compound  system  theory  remark  result
isolated V atom on substrate-free 1H-MoS₂ single layer with a same-side S vacancy pair on nearest-neighbour sites of the upper face  -  HSE06+rVV10 on r2SCAN+rVV10 geometries  the same calculation in r2SCAN+rVV10 missed its lab check  adsorption energy at the most stable site, relative to the isolated atom (positive = bound) 4.03 eV; relative energy of the permeation transition state (reference: isolated atom) -1.21 eV; most favourable site energy, adatom on the perfect sheet taken as zero -2.02 eV; transition-state energy for passing through the sheet, relative to an adatom on the pristine sheet 0.79 eV
gas-phase reaction InH2Et → InH3 + C2H4  -  r2SCAN-D4//PBE0-D3(BJ)  not checked against measurements  enthalpy of activation, ΔH‡, at T = 298 K for one step 127.9 kJ/mol
Mo(PF3)5 adsorbed on Mo(110) precovered with 4.6 N per nm²  1.75 nm² cell  rev-vdW-DF2  the layer rearranges into a higher form than its reference, and a lower one may exist; an adsorbed state may be short-lived; the search may have missed a lower arrangement of the layer  Bader charge on the adsorbate (net) -1.72 e; adsorbate-induced work function change 0.44 eV; highest harmonic vibrational frequency of the adsorbate 858 cm-1
GaN (wurtzite), Lu content 8.33% of cation sites  zero external stress, random alloy modelled by one Ga₄₄Lu₄N₄₈ SQS  DFT (PBEsol)  not checked against measurements  longitudinal wave velocity along the c axis at constant electric displacement 7.14 km s⁻¹
bare Ir(111) surface  Zn atom (in CH3Zn; bonded to C, and to 3 Ir of the surface) of reacted ZnMe2 (split into CH3Zn (on Ir) and CH3 (on Ir)), adsorbate coverage of 0.98 per nm²  PBEsol ΔSCF on r2SCAN+rVV10 geometries  not checked against measurements; other products may be lower  core-level Zn 2p3/2 binding-energy shift (relative to Zn bonded to 2 C in gaseous ZnMe2, after adding the adsorbate-free surface's work function) -2.24 eV
a-SiO₂ with an OH site density of 4.1 sites/nm²  bis(ethylbenzene)molybdenum adsorbed on a full inhibitor layer of bis(dimethylamino)dimethylsilane (bound by SiMe2(NMe2)2 + H* → SiC4H12N* + C2H7N; 2.1 per nm²), A = 1.45 nm², P = 10 Pa  transition-state theory on HSE06-D3(BJ)//r2SCAN+rVV10  not checked against measurements; one patch of a glass that a learned potential made; the slab has a lower form; with estimated vibrations  log10(equilibrium coverage) of the molecularly adsorbed species at 250 °C, as a fraction of sites and with reactions neglected -8.1
aqueous cleavage of the Ga-O bond of Ga(OH)2(H2O)-OIn(OH)2(H2O) (a cluster model of an oxide of In, Ga, Zn or Sn, such as IGZO or ITO) by HF2⁻  3 added explicit waters, c(etchant) = 1 mol/L, via initial addition of the new group to the metal  LC-ωPBE-D3(BJ)/SMD//B3LYP-D4  this method missed its lab check; the change with temperature is unreliable; rough, as its top isn't a saddle; the metal has fewer neighbors than in many solids, so may react far more easily than its film; the metal may hold too few waters; ωB97M-V's barriers on metals are below measured ones; forms with a further bridge, which can be much lower, were left out  log₁₀(k_TST/s⁻¹) per bond (80 °C, [etchant] = 1 M) 10.7
V-on-Nb substitutional defect at the 180° ferroelectric domain wall parallel to (112̄0) in R3c LiNbO₃  for the Y wall, with a charge-0 defect at (0, 0, 0) in rhombohedral coordinates of the non-polar parent and a wall defect density of 1 per 82 Å²  PBEsol on r2SCAN+rVV10 geometries  not checked against measurements  defect binding energy at the domain wall, where positive values favor binding -0.015 eV; magnitude of ΔE between the domains on either side of the wall 0.001 eV
reaction Ru(EtCp)(dmpd)* + O* → Ru(EtCp)* + CH3C(CH2)CHC(CH3)CH2O* on Ru(0001)  dmpd: 2,4-dimethylpentadienyl  harmonic transition-state theory on rev-vdW-DF2  this method missed its lab check on barriers; an adsorbed state has a lower form, perhaps behind a barrier; the path may rise further; a lower path, on which other bonds change too, may exist; only an estimate, as no saddle converged  base-10 logarithm of the per-site forward rate constant in s⁻¹ at 200 °C and unit coverages -0.6; base-10 logarithm of the per-site forward rate constant in s⁻¹ at 300 °C and unit coverages 1.6; base-10 logarithm of the per-site forward rate constant in s⁻¹ at 400 °C and unit coverages 3.2
Si migration along the Σ9 (221)[11̄0] symmetrical tilt grain boundary in fcc Cu  -  DFT (r2SCAN)  this method missed its lab check  energy difference between substitutional Si and the most stable state of Si there 0.00 eV; ΔE(Si_Cu–V_Cu) vs. the lowest-energy Si configuration there 0.54 eV; Si interstitial(cy) energy relative to the Si ground-state configuration there 0.74 eV
amorphous InGaZnO4 of low density (4.75 g/cm³)  In atom (bonded to 4 O; 2.54 Å from the defect) at interstitial H (charge +1; as a hydroxyl; nearest metals In at 2.5 Å, In at 2.5 Å, Zn at 2.6 Å, In at 2.7 Å and In at 2.7 Å)  LAK on r2SCAN geometries  such values missed their lab check, which had only other elements; a learned potential made the glass  indium-115 quadrupolar coupling C_Q -263 MHz
amorphous In2O3  O atom (bonded to 3 In; 3.10 Å from the defect) at an O vacancy (charge 0; the missing O was bonded to 3 In; nearest metals In at 1.7 Å, In at 2.0 Å, In at 2.6 Å, In at 3.8 Å and In at 3.8 Å)  DFT (r2SCAN)  not checked against measurements; a learned potential made the glass; it may ionize in a larger cell; with the core hole its sign may differ  initial-state O 1s binding energy relative to the average for oxygen in the defect-free film 0.39 eV; initial-state O 1s core-level binding energy shift relative to the same atom in the defect-free structure 0.40 eV
a-Al₂O₃ with an OH site density of 7.2 sites/nm²  reaction Ru(tmm)(CO)3 → Ru(tmm)(CO)2* + CO (Ru(tmm)(CO)3 = tricarbonyl(trimethylenemethane)ruthenium) at a full inhibitor layer of aniline (bound by aniline + OH* → C6H6N* + H2O; 4.5 per nm²), less one molecule per cell,, A = 1.11 nm², P = 10 Pa  transition-state theory on r2SCAN+rVV10  not checked against measurements; from a constrained structure, not a true saddle; one patch of a glass that a learned potential made; the final products' energy is unknown; the slab has a lower form; with estimated vibrations  log10(r_net / s⁻¹) per site at 150 °C, competing reactions neglected -39.0; log10(r_net / s⁻¹) per site at 250 °C, competing reactions neglected -31.6; log10(r_net / s⁻¹) per site at 350 °C, competing reactions neglected -26.6
amorphous gallium zinc oxide (Ga:Zn = 5:1 in atomic ratio) with interstitial hydrogen  -  hybrid DFT (HSE06)  a learned potential made the glass; not checked against measurements; leaves out levels buried in the valence band; some of its traps are shallow in r2SCAN, and may ionise in a larger cell  standard deviation over sites of the filled Kohn-Sham defect level (charge -1, as a hydroxyl beside two trapped electrons) 0.50 eV
gas-phase dissociation AlCl3(PMe3)⁻ (in loosely held pieces) → AlCl3⁻ + PMe3  -  ωB97M-V//ωB97X-D3(BJ)  not checked against measurements; the ion is at best metastable; a dipole-bound anion wouldn't show in this basis  fragmentation energy at 0 K 0.29 eV
Ga,F-codoped polar orthorhombic ZrO₂ (Pca2₁) with Ga on 12.5% of cation sites and F on 6.25% of anion sites  cell and ions relaxed to zero stress, single Zr₂₈Ga₄O₆₀F₄ SQS cell, single-domain state, 1 along the long axis, 3 along P measured from the fluorite phase  DFT (PBEsol)  not checked against measurements  elastic stiffness coefficient c44 (Voigt notation) 70 GPa; elastic stiffness coefficient c55 (Voigt notation) 43 GPa; elastic stiffness coefficient c66 (Voigt notation) 84 GPa
electron-impact dissociative attachment of AlH₂(PH₃) gas forming AlH(PH₃) and H⁻  -  CCSD(T)//ωB97X-D3(BJ)  not checked against measurements  0 K thermochemical threshold energy 1.66 eV
bare monoclinic-phase HfO₂ (1̄11) substrate  C atom (in C4H12NSi; bonded to 3 H and N; one of 2 alike) of reacted SiMe2(NMe2)2 (split into C4H12NSi (on Hf and O) and C2H6N (on Hf)), adsorbate coverage of 0.76 per nm²  PBEsol ΔSCF on r2SCAN+rVV10 geometries  its lab check passed, but had no case like this; other products may be lower  C 1s BE (vs. E_vac of the adsorbate-free surface, one-point calibration to experiment) 291.23 eV
aqueous-phase attack of the HF₂⁻ ion that cleaves the Si–N bond of Si(NHSiH₃)₂(NH₂)-NH₂ (a cluster representing silicon nitride)  associative alternative to the lowest reaction path identified, at 1 M etchant with 3 more explicit waters  LC-ωPBE-D3(BJ)/SMD//B3LYP-D4  this method missed its lab check; ωB97M-V's Si-N barriers are far below those from measured etch rates  effective activation Gibbs energy at 25 °C (maximum rise above the lowest preceding minimum, reactants included) 37.1 kJ/mol
gaseous HfCpCl  name: chloro(cyclopentadienyl)hafnium  CCSD(T)//ωB97X-D3(BJ)  not checked against measurements; a ground state's spin is unsure  vertical ionization energy 6.73 eV; adiabatic IP 6.56 eV; EA (vertical) 0.75 eV; electron affinity E(optimized neutral) − E(optimized anion) 0.80 eV
free-standing (100)-cut membrane of rutile-structured TiO₂ (P42/mnm) comprising 10 cationic layers  before adsorption  r2SCAN+rVV10  not checked against measurements  surface energy γ (mean of both faces) 1.17 J/m2; absolute value of the vacuum-level discontinuity across the film 0.03 eV
the reaction CFO* → CF* + O* on Rh(211)  -  r2SCAN+rVV10//rev-vdW-DF2  the same calculation in rev-vdW-DF2 missed its lab check; the slab's lower magnetic state isn't used  reaction barrier measured from the adsorbed reactant 1.17 eV
a-InGaZnO (In:Ga:Zn = 1:4:1)  O atom (bonded to 2 Ga and 1 Zn; 3.92 Å from the defect) at interstitial H (charge -1; as a hydroxyl; nearest metals Ga at 2.4 Å, Ga at 2.4 Å, Ga at 2.4 Å, Ga at 2.5 Å and Ga at 2.8 Å)  DFT (r2SCAN)  not checked against measurements; a learned potential made the glass; it may ionize in a larger cell; metals trap two of the electrons, and in HSE06 such forms are almost never as stable as charge +1; without the cell's charged background, about 0.2 eV higher per unit of positive charge; with the core hole its sign may differ  initial-state O 1s binding energy relative to the average for oxygen in the defect-free film 0.21 eV; initial-state O 1s core-level binding energy shift relative to the same atom in the defect-free structure 0.15 eV
clean NiAl(110) surface  reaction Hf(NMe2)4 → C8H23HfN4* + H* (by C-H scission; Hf(NMe2)4 = tetrakis(dimethylamido)hafnium) at a full inhibitor layer of aniline (bound by aniline → C6H6N* + ½ H2; 4.3 per nm²), A = 0.92 nm², P = 10 Pa  transition-state theory on rev-vdW-DF2//r2SCAN+rVV10  not checked against measurements; a higher saddle may lie on the way; an unconfirmed saddle; the inhibitors move aside, over an unknown barrier; with estimated vibrations  log10(r_net / s⁻¹) per site at 150 °C, competing reactions neglected -36.4; log10(r_net / s⁻¹) per site at 250 °C, competing reactions neglected -30.8; log10(r_net / s⁻¹) per site at 350 °C, competing reactions neglected -26.9